[r²SCAN+rVV10 with HSE06 band edges] P63/mmc Mo2GaC(0001) on Cc Cu2GeSe3(010) (remark: this method failed a lab check: a barrier's change between two metals on one substrate): barrier height ΦBn = -0.23 eV, barrier height ΦBp = 0.72 eV
[r²SCAN+rVV10] TiN(001) on BaF2(111) (fluorite structure) (remark: this method failed a lab check: a work of adhesion's change between two substrates): W_sep = 0.55 J/m^2, W_adh (upper limit 2 × metal surface energy) = 0.55 J/m^2, Young contact angle θY = 134 °
[r2SCAN] YAg on 3C-SiC(001): interfacial energy per unit area (γ_int) = 1.36 J/m^2
[r2SCAN] a-Ti₀.₆Sc₀.₄O₁.₈/InAs heterojunction (remark: a learned potential made the glass; this method failed its lab check): insulator density = 3.397 g/cm³, optical dielectric constant of the insulator = 4.338
[r²SCAN with HSE06 band edges] Ti₂Pd/Si(110) metal-semiconductor junction (remark: this method failed its lab check): barrier height ΦBn = 0.37 eV, barrier height ΦBp = 0.75 eV
[r²SCAN+rVV10] Pm-3m ZrIr3(110) on I4/m Nb5Se4(100): W_sep = 2.58 J/m^2, shortest film–substrate distance = 2.42 Å, contact potential difference (CPD) = 0.67 eV
[r²SCAN+rVV10] cubic RuAl(110)/cubic AlAs(110) stack: shortest film–substrate distance = 2.37 Å, interfacial dipole shift = 0.29 eV
[r²SCAN+rVV10 with HSE06 band edges] orthorhombic SrCaSn(101)/tetragonal PtS(110): VBM of SrCaSn relative to PtS = 0.74 eV, CBM of SrCaSn relative to PtS = -0.20 eV
[r²SCAN+rVV10 with HSE06 band edges] cubic CoAl(110)/orthorhombic Na₂S₅(110) interface (remark: this method failed a lab check: a barrier's change between two metals on one substrate): barrier height ΦBn = 1.39 eV, barrier height ΦBp = 1.39 eV
[HSE06 + SOC] AlP0.0625As0.9375/Ga0.25In0.75P heterojunction (substrate: Ga0.25In0.75P(001)): CBM of Ga0.25In0.75P relative to AlP0.0625As0.9375 = -0.208 eV, VBM of AlP0.0625As0.9375 relative to Ga0.25In0.75P = -0.019 eV, calculated band gap Eg of AlP0.0625As0.9375 = 1.795 eV, calculated band gap Eg of Ga0.25In0.75P = 1.567 eV
[r²SCAN+rVV10] orthorhombic Rb₂P₃(111)/tetragonal MnO₂(110) stack: W_sep = 1.18 J/m^2, shortest film–substrate distance = 2.66 Å, interfacial dipole shift = -4.56 eV
[r²SCAN+rVV10] face-centered cubic Pd(111)/rhombohedral IrF₃(01-12) stack: shortest film–substrate distance = 2.28 Å, interfacial dipole shift = -2.22 eV
[HSE06] N substituting for Si at the CoSi₂(001)/Si(001) interface with a half monolayer of Co, 1.69×10¹⁴ per cm² (remark: another sort of site lies lower; a lone dopant may differ; an idealized interface; the same calculation in r2SCAN failed its lab check): ΔSBH for electrons (doped − undoped) = -0.20 eV
[r²SCAN+rVV10] V(110)/Ti-terminated Ti₂SC(0001) interface: W_sep = 4.33 J/m^2, W_adh (upper limit 2 × metal surface energy) = 4.33 J/m^2, Young contact angle θY = 61 °, separation between the metal and substrate slabs = 2.41 Å
[r²SCAN+rVV10 with HSE06 band edges] P42/nmc ZrO2(101) on Pmc21 AlInN2(010) [wurtzite (10-10)]: VBM of ZrO₂ relative to AlInN₂ = -1.57 eV, CBM of ZrO₂ relative to AlInN₂ = 1.60 eV
[r²SCAN+rVV10 with HSE06 band edges] rhombohedral GeSb₂Te₄(0001)/rhombohedral CdCN₂(01-12): VBM of GeSb₂Te₄ relative to CdCN₂ = 0.96 eV
[r²SCAN+rVV10] F-43m CdS(110) on P21/m HfS3(001): W_sep = 0.23 J/m^2, shortest film–substrate distance = 3.27 Å, interfacial dipole shift = 0.31 eV
[r²SCAN with HSE06 band edges] YB12 on Ga2AsP(110) (remark: this method failed its lab check): barrier height ΦBn = 0.74 eV, barrier height ΦBp = 1.07 eV
[r²SCAN+rVV10 with HSE06 band edges] tetragonal AgAlSe₂(101)/tetragonal CdSnP₂(101) (remark: this method missed its lab check): VBM of AgAlSe₂ relative to CdSnP₂ = -0.38 eV, CBM of AgAlSe₂ relative to CdSnP₂ = 0.73 eV
[r²SCAN+rVV10] orthorhombic TlF(100)/orthorhombic Rh₂O₃(100) stack: W_sep = 1.21 J/m^2, shortest film–substrate distance = 2.07 Å, interfacial dipole shift = -1.40 eV
[r2SCAN] interface between Au₃Rh and a-ZrO₂ (remark: a learned potential made the glass; this method failed a lab check: effective work function on HfO₂): effective metal work function = 4.885 eV
[r²SCAN+rVV10] hcp Er(10-10)/TiO₂(112) (I4₁/amd) stack: shortest film–substrate distance = 2.15 Å, interfacial dipole shift = -1.77 eV
[r²SCAN+rVV10] CsCl-type TbMg(111)/monoclinic Ta₂O₅(100) stack: shortest film–substrate distance = 2.22 Å, interfacial dipole shift = -1.64 eV
[r²SCAN+rVV10] cubic CoSi(100)/loellingite FeAs₂(101) stack (remark: this method failed a lab check: work of separation): W_sep = 3.00 J/m^2